DFT results

## Ba2Al7Sn (P-4m2, no. 115)
optPBE-vdW results
heat of formation: -0.33 eV per atom

## Hf5Ir (C2/m, no. 12)
PET-MAD-S 1.6 (machine-learned potential) results
polycrystalline shear modulus in the Voigt-Reuss-Hill approximation: 50.57 GPa
Young's modulus (Voigt–Reuss–Hill average): 131.4 GPa
Poisson's ratio (Voigt–Reuss–Hill average): 0.299
isotropic aggregate VP: 3.463 km/s
polycrystalline shear wave velocity: 1.854 km/s
θD from the mean sound velocity: 225.6 K

## Ta2WPtSe8 (P-6m2)
HSE06+D3(BJ) results
calculated energy gap: 0.00 eV

## Mg3TeSe2 (Immm)
r2SCAN results
mh* (harmonic average over directions): 0.489 mₑ

## ordered MnSe0.2Te0.8 (I-4m2, no. 119)
HSE06 results
remark: not the ground state
density: 4.537 g/cm³
average nearest-neighbor distance: 2.725 angstrom
cell parameter a: 4.481 angstrom
lattice constant c: 31.51 angstrom
Mn-site bond length averaged over the 4 nearest neighbours: 2.740 angstrom

## Ge2H12B2N2 (P2_1/c, no. 14)
rSCAN results
electron effective mass m*: 0.71 mₑ

## SnSi5N8 (Pm), +2.25% shear strain between [010] and [001]
GW (G0W0@r2SCAN) results
calculated energy gap: 5.08 eV

## Pb2SnTiO6 (R3m, no. 160)
PBEsol results
electron effective mass m*: 0.85 mₑ

## K2CdTiO4 (I-4)
r2SCAN results
B0: 46 GPa

## Ti4MnAu3 (P4/mmm, no. 123)
MACE-MPA-0 (machine-learned potential) results
remark: without LO-TO splitting
highest-frequency Γ mode without LO–TO splitting: 213 cm-1

## V3Nb5 (P4/mmm)
MS2 results
calculated energy gap: 0.00 eV

## ZnIn2Se4, sheet
PBEsol results
remark: doubtful
work function: 6.30 eV

## InSnSe (R-3m)
optB88-vdW results
heat of formation: -0.27 eV per atom

## Mg2BO3F (R-3c, no. 167)
B3LYP results
calculated smallest direct gap: 6.745 eV
polycrystalline shear modulus in the Voigt-Reuss-Hill approximation: 21.76 GPa
Young's modulus (Voigt–Reuss–Hill average): 59.76 GPa
c11: 164.5 GPa
c12: 64.86 GPa
c13: 51.12 GPa

## InAl7As7P (Cm), +3% biaxial strain in the (100) plane, other dimensions held
SevenNet-0 (machine-learned potential) results
E(ε) − E(0): 19.70 meV/atom
direction-averaged in-plane stress σip (positive for tension): 4.087 GPa

## NaLi3Nb4O12 (Im-3m)
DD-PBE0 results
calculated smallest direct gap: 3.028 eV